Computed values

* C28H32N2Si2 in #2: r²SCAN+rVV10 elastic stiffness constant C24 -8.2 GPa, elastic stiffness constant C25 4.7 GPa, elastic stiffness constant C26 -7.5 GPa, elastic stiffness constant C34 -1.3 GPa, elastic stiffness constant C35 -1.1 GPa, elastic stiffness constant C36 -2.4 GPa
* Ni5RuPt6 in #71: r2SCAN formation enthalpy -0.09 eV per atom